{"formula": "Br4 Na2 Sr1", "sg": "No. 74", "xc": "r2SCAN+rVV10", "mean Na Bader volume [Å^3]": 10.2, "mean Sr Bader volume [Å^3]": 19.4, "mean Br Bader volume [Å^3]": 46.6}
{"formula": "Ca3 Ga4 Zn7", "sg": "No. 12", "xc": "r2SCAN", "mean Ca Bader volume [Å^3]": 13.7, "mean Zn Bader volume [Å^3]": 18.4, "mean Ga Bader volume [Å^3]": 21.7}
{"formula": "Ge4 Sc2 Ta3", "sg": "No. 14", "xc": "r2SCAN", "mean Sc Bader volume [Å^3]": 11.4, "mean Ta Bader volume [Å^3]": 16.6, "mean Ge Bader volume [Å^3]": 21.1}
{"formula": "Cr5Al", "sg": "Cmmm", "xc": "r2SCAN", "mean Cr Bader volume [Å^3]": 13.6, "mean Al Bader volume [Å^3]": 11.6}
{"formula": "Mo4 Nb1 V7", "sg": "No. 2", "xc": "r2SCAN", "mean Nb Bader volume [Å^3]": 16.3, "mean V Bader volume [Å^3]": 12.2, "mean Mo Bader volume [Å^3]": 17.9}
{"formula": "Y2ZnGe", "sg": "P21/m", "xc": "r2SCAN", "mean Y Bader volume [Å^3]": 17.8, "mean Zn Bader volume [Å^3]": 26.7, "mean Ge Bader volume [Å^3]": 31.0}
{"formula": "Pt1 Yb1 Zn1", "sg": "No. 62", "xc": "r2SCAN", "mean Yb Bader volume [Å^3]": 15.6, "mean Pt Bader volume [Å^3]": 26.7, "mean Zn Bader volume [Å^3]": 14.9}
{"formula": "Cs4 F10 Fe3", "sg": "No. 64", "xc": "r2SCAN+U", "mean Cs Bader volume [Å^3]": 34.2, "mean Fe Bader volume [Å^3]": 9.6, "mean F Bader volume [Å^3]": 15.3}